monoclinic HfO<sub>2</sub> (-1.5% biaxial strain in the (010) plane) was studied in WC, where its directionally averaged hole effective mass (harmonic mean) equals 2.598 mₑ. Within rev-vdW-DF2, MoSeTe (R3m) is found to have a directionally averaged hole effective mass (harmonic mean) of 1.043 mₑ, a Hill-averaged shear modulus G<sub>H</sub> of 29.91 GPa, a Hill-averaged Young's modulus of 73.43 GPa, an elastic tensor component C<sub>11</sub> of 145.9 GPa and an elastic tensor component C<sub>12</sub> of 37.69 GPa. Within DFT-LDA, rhombohedral CdHgZr<sub>2</sub>S<sub>6</sub> (R32) (remark: doubtful) is found to have a directionally averaged hole effective mass (harmonic mean) of 0.831 mₑ. Within GGA-PBEsol, hexagonal Rb<sub>5</sub>NaSe<sub>3</sub> (P-62m) is found to have a directionally averaged hole effective mass (harmonic mean) of 0.674 mₑ. Within GGA-PBEsol, tetragonal ZrGeO<sub>4</sub> (P-4m2) (remark: doubtful) is found to have a directionally averaged hole effective mass (harmonic mean) of 1.527 mₑ. Within r2SCAN+D3(BJ), rhombohedral Bi<sub>2</sub>Sb<sub>2</sub>S<sub>3</sub>Se<sub>3</sub> (R3m) (+1% uniaxial strain along [1-100]) is found to have a directionally averaged hole effective mass (harmonic mean) of 0.343 mₑ. rhombohedral Mg<sub>2</sub>TiGeO<sub>6</sub> (R3) (on the lattice of Mg2SnGeO6) was studied in r²SCAN (remark: doubtful), where its directionally averaged hole effective mass (harmonic mean) equals 4.396 mₑ. Within DFT-LDA, YTaO4 (P-4m2) (remark: doubtful) is found to have a directionally averaged hole effective mass (harmonic mean) of 1.410 mₑ. YScO3 (P2/m) (-0.5% biaxial strain in the (001) plane) was studied in GGA-PBE, where its directionally averaged hole effective mass (harmonic mean) equals 0.910 mₑ, its strain energy equals 0.305 meV atom⁻¹ and its ⟨σ<sub>∥</sub>⟩ (tension positive) equals -0.607 GPa. tetragonal K<sub>3</sub>BaSe<sub>2</sub>Cl (P4/mmm) was studied in GGA-PBEsol (remark: doubtful), where its directionally averaged hole effective mass (harmonic mean) equals 0.520 mₑ. Within LAK, Ruddlesden–Popper Sr3Ti2O7 (I4/mmm) is found to have a directionally averaged hole effective mass (harmonic mean) of 1.451 mₑ. tetragonal Pb<sub>3</sub>HfSn<sub>2</sub>O<sub>9</sub> (P4/mmm) was studied in mBJ (remark: doubtful), where its directionally averaged hole effective mass (harmonic mean) equals 0.709 mₑ.